Simulation summary

| compound | symmetry | case | theory | result |
|---|---|---|---|---|
| BaPd8As4 | I4/m | - | r2SCAN | mean ε2 of the transitions between bands from 800 to 2500 nm 39.9; mean absorption of a small sphere in water from 700 to 1350 nm 5.2 μm² per μm³; mean absorption of a small sphere in water from 400 to 700 nm 25.1 μm² per μm³ |
| CrTa<sub>2</sub>B<sub>6</sub> | P6/mmm, #191 | - | r2SCAN | mean ε2 of the transitions between bands from 800 to 2500 nm 45.2; mean absorption of a small sphere in water from 700 to 1350 nm 4.0 μm² per μm³; mean absorption of a small sphere in water from 400 to 700 nm 16.0 μm² per μm³ |
| Al<sub>11</sub>Mn<sub>4</sub> | P-1, #2 | - | r2SCAN | mean ε2 of the transitions between bands from 800 to 2500 nm 28.0; mean absorption of a small sphere in water from 700 to 1350 nm 3.6 μm² per μm³; mean absorption of a small sphere in water from 400 to 700 nm 9.1 μm² per μm³ |
| Ti<sub>3</sub>N | R-3c, #167 | - | r2SCAN | mean ε2 of the transitions between bands from 800 to 2500 nm 31.4; mean absorption of a small sphere in water from 700 to 1350 nm 4.5 μm² per μm³; mean absorption of a small sphere in water from 400 to 700 nm 14.9 μm² per μm³ |
| CuRh<sub>4</sub> | R-3m, #166 | - | r2SCAN | mean ε2 of the transitions between bands from 800 to 2500 nm 87.0; mean absorption of a small sphere in water from 700 to 1350 nm 1.5 μm² per μm³; mean absorption of a small sphere in water from 400 to 700 nm 8.0 μm² per μm³ |
| Co<sub>2</sub>Fe<sub>5</sub> | R-3m, #166 | - | r2SCAN | mean ε2 of the transitions between bands from 800 to 2500 nm 26.2; mean absorption of a small sphere in water from 700 to 1350 nm 5.6 μm² per μm³; mean absorption of a small sphere in water from 400 to 700 nm 14.0 μm² per μm³ |
| Zr<sub>4</sub>GeC<sub>3</sub> | P6<sub>3</sub>/mmc, #194 | - | r2SCAN | mean ε2 of the transitions between bands from 800 to 2500 nm 23.2; mean absorption of a small sphere in water from 700 to 1350 nm 5.5 μm² per μm³; mean absorption of a small sphere in water from 400 to 700 nm 15.9 μm² per μm³ |
| Nb<sub>3</sub>SiC | Cmcm, #63 | - | r2SCAN+rVV10 | mean ε2 of the transitions between bands from 800 to 2500 nm 41.8; mean absorption of a small sphere in water from 700 to 1350 nm 4.2 μm² per μm³; mean absorption of a small sphere in water from 400 to 700 nm 13.2 μm² per μm³ |
| Al<sub>4</sub>Fe<sub>5</sub> | I4/mmm, #139 | - | r2SCAN | mean ε2 of the transitions between bands from 800 to 2500 nm 39.8; mean absorption of a small sphere in water from 700 to 1350 nm 5.7 μm² per μm³; mean absorption of a small sphere in water from 400 to 700 nm 15.2 μm² per μm³ |
| Er3Cu4Ge4 | Immm | - | r2SCAN | mean ε2 of the transitions between bands from 800 to 2500 nm 18.4; mean absorption of a small sphere in water from 700 to 1350 nm 5.2 μm² per μm³; mean absorption of a small sphere in water from 400 to 700 nm 11.4 μm² per μm³ |
| Pd<sub>12</sub>Th<sub>3</sub>Dy | P-3m1, #164 | - | r2SCAN | mean ε2 of the transitions between bands from 800 to 2500 nm 13.9; mean absorption of a small sphere in water from 700 to 1350 nm 4.0 μm² per μm³; mean absorption of a small sphere in water from 400 to 700 nm 8.3 μm² per μm³ |
| Ni3ZnSi2 | P1 | - | r2SCAN | mean ε2 of the transitions between bands from 800 to 2500 nm 23.9; mean absorption of a small sphere in water from 700 to 1350 nm 4.8 μm² per μm³; mean absorption of a small sphere in water from 400 to 700 nm 13.9 μm² per μm³ |
| AlTa<sub>3</sub> | Cmcm, #63 | - | r2SCAN | mean ε2 of the transitions between bands from 800 to 2500 nm 46.7; mean absorption of a small sphere in water from 700 to 1350 nm 3.7 μm² per μm³; mean absorption of a small sphere in water from 400 to 700 nm 11.7 μm² per μm³ |
| GaPtGe | F-43m, #216 | - | r2SCAN | mean ε2 of the transitions between bands from 800 to 2500 nm 18.6; mean absorption of a small sphere in water from 700 to 1350 nm 5.6 μm² per μm³; mean absorption of a small sphere in water from 400 to 700 nm 17.7 μm² per μm³ |
| AlMn<sub>3</sub>V<sub>2</sub> | P-3m1, #164 | - | r2SCAN | mean ε2 of the transitions between bands from 800 to 2500 nm 23.5; mean absorption of a small sphere in water from 700 to 1350 nm 5.7 μm² per μm³; mean absorption of a small sphere in water from 400 to 700 nm 10.6 μm² per μm³ |
| Co<sub>5</sub>Fe | Cmmm, #65 | - | r2SCAN | mean ε2 of the transitions between bands from 800 to 2500 nm 29.9; mean absorption of a small sphere in water from 700 to 1350 nm 4.4 μm² per μm³; mean absorption of a small sphere in water from 400 to 700 nm 14.2 μm² per μm³ |
| MnLaPN | P4/nmm, #129 | - | r2SCAN | mean ε2 of the transitions between bands from 800 to 2500 nm 10.7; mean absorption of a small sphere in water from 700 to 1350 nm 4.8 μm² per μm³; mean absorption of a small sphere in water from 400 to 700 nm 12.5 μm² per μm³ |
| Ag<sub>3</sub>SbTe<sub>4</sub> | C2/m, #12 | - | r2SCAN+rVV10 | mean ε2 of the transitions between bands from 800 to 2500 nm 32.5; mean absorption of a small sphere in water from 700 to 1350 nm 5.7 μm² per μm³; mean absorption of a small sphere in water from 400 to 700 nm 14.9 μm² per μm³ |
| GaAuZr | P-6m2, #187 | - | r2SCAN | mean ε2 of the transitions between bands from 800 to 2500 nm 18.3; mean absorption of a small sphere in water from 700 to 1350 nm 3.4 μm² per μm³; mean absorption of a small sphere in water from 400 to 700 nm 12.0 μm² per μm³ |
| pentamagnesium digallide (Mg<sub>5</sub>Ga<sub>2</sub>) | Ibam, #72 | - | r2SCAN | mean ε2 of the transitions between bands from 800 to 2500 nm 36.7; mean absorption of a small sphere in water from 700 to 1350 nm 2.5 μm² per μm³; mean absorption of a small sphere in water from 400 to 700 nm 7.3 μm² per μm³ |
| RhPd2Be3 | P-3m1 | - | r2SCAN | mean ε2 of the transitions between bands from 800 to 2500 nm 25.3; mean absorption of a small sphere in water from 700 to 1350 nm 6.0 μm² per μm³; mean absorption of a small sphere in water from 400 to 700 nm 15.9 μm² per μm³ |
| GaNi<sub>2</sub>Er<sub>6</sub> | Immm, #71 | - | r2SCAN | mean ε2 of the transitions between bands from 800 to 2500 nm 39.0; mean absorption of a small sphere in water from 700 to 1350 nm 5.0 μm² per μm³; mean absorption of a small sphere in water from 400 to 700 nm 17.7 μm² per μm³ |
| Ni<sub>2</sub>Sc<sub>6</sub>Si | Immm, #71 | - | r2SCAN | mean ε2 of the transitions between bands from 800 to 2500 nm 39.8; mean absorption of a small sphere in water from 700 to 1350 nm 5.5 μm² per μm³; mean absorption of a small sphere in water from 400 to 700 nm 17.3 μm² per μm³ |
| AlNb<sub>4</sub>C<sub>3</sub> MAX phase | - | - | r2SCAN | mean ε2 of the transitions between bands from 800 to 2500 nm 19.6; mean absorption of a small sphere in water from 700 to 1350 nm 2.5 μm² per μm³; mean absorption of a small sphere in water from 400 to 700 nm 9.5 μm² per μm³ |
| Sc<sub>4</sub>BSe<sub>3</sub> | Cmmm, #65 | - | r2SCAN | mean ε2 of the transitions between bands from 800 to 2500 nm 7.1; mean absorption of a small sphere in water from 700 to 1350 nm 7.3 μm² per μm³; mean absorption of a small sphere in water from 400 to 700 nm 15.9 μm² per μm³ |
| La5In2Te2 | Cmce | - | r2SCAN+rVV10 | mean ε2 of the transitions between bands from 800 to 2500 nm 24.6; mean absorption of a small sphere in water from 700 to 1350 nm 7.1 μm² per μm³; mean absorption of a small sphere in water from 400 to 700 nm 22.3 μm² per μm³ |
| TaTiN | P3m1, #156 | - | r2SCAN | mean ε2 of the transitions between bands from 800 to 2500 nm 37.3; mean absorption of a small sphere in water from 700 to 1350 nm 5.0 μm² per μm³; mean absorption of a small sphere in water from 400 to 700 nm 13.7 μm² per μm³ |
| Ti2AlN | P63/mmc | - | r2SCAN | mean ε2 of the transitions between bands from 800 to 2500 nm 25.4; mean absorption of a small sphere in water from 700 to 1350 nm 6.0 μm² per μm³; mean absorption of a small sphere in water from 400 to 700 nm 13.2 μm² per μm³ |
| ordered Sc<sub>1.5</sub>Ga<sub>0.5</sub>N | P6<sub>3</sub>/mmc, #194 | - | r2SCAN | mean ε2 of the transitions between bands from 800 to 2500 nm 13.4; mean absorption of a small sphere in water from 700 to 1350 nm 7.4 μm² per μm³; mean absorption of a small sphere in water from 400 to 700 nm 24.5 μm² per μm³ |
| Nb<sub>3</sub>TiS<sub>6</sub> | P6<sub>3</sub>22, #182 | wavelength: 920, thickness: 10 | r2SCAN | mean ε2 of the transitions between bands from 800 to 2500 nm 6.3 |
| La2Pd15Au2 | R-3m | - | r2SCAN | mean ε2 of the transitions between bands from 800 to 2500 nm 41.7; mean absorption of a small sphere in water from 700 to 1350 nm 5.4 μm² per μm³; mean absorption of a small sphere in water from 400 to 700 nm 15.9 μm² per μm³ |
| Ta4NbB6 | Cmmm | - | r2SCAN | mean ε2 of the transitions between bands from 800 to 2500 nm 38.5; mean absorption of a small sphere in water from 700 to 1350 nm 5.1 μm² per μm³; mean absorption of a small sphere in water from 400 to 700 nm 14.7 μm² per μm³ |